| Crystal | Space group | System | Theory | Remark | Result |
|---|---|---|---|---|---|
| Ta2W | - | thin (001)-oriented layer, about 10 Å thick | hybrid DFT (HSE06) | - | electronic density of states near the Fermi level (within about 0.2 eV) 0.381 states/eV per atom |
| MgV2O6 | No. 12 | - | HISS | doubtful: this method may have relaxed the cell to another structure than the given one | calculated width of the largest electronic gap close to E_F 4.811 eV; calculated E_LUMO − E_HOMO 4.811 eV |
| Nb4AlC2 | Cmcm | - | DFT (r2SCAN) | - | electronic density of states near the Fermi level (within about 0.4 eV) 0.404 states/eV per atom |
| MgPt5Ag2 | No. 12 | neutral Mg vacancy, 32-atom cell | DFT (r2SCAN) | - | electronic density of states near the Fermi level (within about 0.4 eV) 0.621 states/eV per atom |
| Nb6MnRh | Pm-3 | Ir substituting for Rh, 1 in 4 | DFT (r2SCAN) | - | a-axis lattice constant 5.109 Å; mean dopant–neighbour distance over the 12 closest atoms 2.860 Å; volume change per atom 0.020 % |
| La2Sc2HfZrPt4 | No. 21 | - | DFT-PBEsol | - | bulk modulus B_0 116 GPa |
| VMn2Co | Fm-3m | (110) surface, 6.0 Å film | DFT (LDA) | doubtful: it includes the strain energy of another functional's geometry | surface formation energy 3.31 J/m² |
| BaTiS4 | C2/c | (001) surface, 8.3 Å film | r2SCAN+D3(BJ) | - | E_vac − E_VBM 5.34 eV |
| Hg2ZnTe3 | No. 119 | (100) surface, 6.7 Å film | hybrid DFT (HSE06) | - | surface formation energy 0.19 J/m² |
| Ca2AlO4 | No. 139 | substitutional Si impurity at the Al site, 1 in 5 | DFT-PBEsol | - | energy of substitution -2.06 eV |
| BaCa2P2 | No. 164 | (10-11) surface, 14.5 Å film | DFT-PBEsol | - | surface formation energy 0.50 J/m² |
| MgZn2S2Te | No. 44 | (100) surface, 10.0 Å film | rev-vdW-DF2 | - | electron affinity 3.76 eV |
| Y5Pd4In | No. 123 | substitutional La impurity at the Y site (14-fold site), 1 in 20 | r2SCAN+SOC | - | electronic density of states near the Fermi level (within about 0.4 eV) 0.601 states/eV per atom |
| ordered WS1.5Te0.5 | No. 156 | neutral S-on-Te antisite (site 2 of 2), 36-atom cell, from the pure elements | r2SCAN+D3(BJ) | - | E_form -1.81 eV |
| Nb2Zn3Ga | No. 166 | neutral Ga-on-Nb antisite, 24-atom cell | DFT (r2SCAN) | - | electronic density of states near the Fermi level (within about 0.4 eV) 0.420 states/eV per atom |
| Zr2Se | No. 194 | (11-20) surface, 3.5 Å film | DFT (r2SCAN) | - | average nearest-neighbour interatomic distance 2.768 Å; slab thickness d between the centres of the outermost atoms 2.846 Å; closest atom–atom distance 2.768 Å |
| SrCa2Zn3 | P4/mmm | (110) surface, 10.4 Å film | DFT-PBEsol | - | WF 3.02 eV |
| tetragonal MnN | - | substitutional vanadium impurity at the Mn site, 1 in 16 | hybrid DFT (HSE06) | - | electronic density of states near the Fermi level (within about 0.4 eV) 0.181 states/eV per atom; spin polarisation in the vicinity of the Fermi level 17.03 %; largest local magnetic moment (spin contribution) 3.875 Bohr magnetons |
| YNi2CuGa4 | R-3m | (11-20) surface, 6.1 Å film | r2SCAN+rVV10 | - | WF 4.43 eV |
| CsMnVCl6 | No. 149 | (11-20) surface, 12.6 Å film | DFT (r2SCAN) | - | electron affinity 5.52 eV |
| RhAu3Cu4 | No. 12 | (100) surface, 6.0 Å film | DFT (r2SCAN) | - | WF 4.97 eV |
| PbCd3Se2Te2 | Pmm2 | - | hybrid DFT (HSE06) | - | calculated band gap E_g 1.50 eV |
| CoNiTe4 | No. 12 | - | DFT (r2SCAN) | - | electronic density of states near the Fermi level (within about 0.2 eV) 0.368 states/eV per atom |
| MgScZr2 | P4mm | (110) surface, 11.1 Å film | DFT (r2SCAN) | - | WF 3.53 eV |